3C-carborundum (F$\bar{4}$3m, cubic), substitutional lithium impurity at the silicon site ($\mathrm{Li_{Si}}$), 1×10^20 uncharged defects per cm³, each with 3 unpaired electrons / HSE06 (partly with r2SCAN force constants) + T-matrix and Boltzmann transport (remark: the same calculation in r2SCAN missed its lab check; leaves out scattering by the defect's spin or reorientation; the change in the bonds probably reaches beyond the atoms calculated; from a small supercell, whose images affect the defect strongly) / average inverse relaxation time for phonon-defect scattering at 2 THz (force-constant change ΔK only) 0.48 ns⁻¹ / average inverse relaxation time for phonon-defect scattering at 3 THz (force-constant change ΔK only) 3.2 ns⁻¹ / average inverse relaxation time for phonon-defect scattering at 4 THz (force-constant change ΔK only) 31 ns⁻¹ / average inverse relaxation time for phonon-defect scattering at 6 THz (force-constant change ΔK only) 71 ns⁻¹ / average inverse relaxation time for phonon-defect scattering at 8 THz (force-constant change ΔK only) 130 ns⁻¹ / average inverse relaxation time for phonon-defect scattering at 12 THz (force-constant change ΔK only) 130 ns⁻¹